Calculated properties

Q: What does r²SCAN give for NbO (Pm-3m)?
A: The elongation of the equilibrium morphology is 1, the ECS flatness is 1, the relative area of the most exposed facet family in the Wulff construction is 64.7 %, the average surface energy γ_avg of the Wulff particle is 1.81 J/m^2, the formation energy at a particle size of 5 nm is -2.029 eV per atom and the Wadell sphericity of the Wulff polyhedron is 0.90.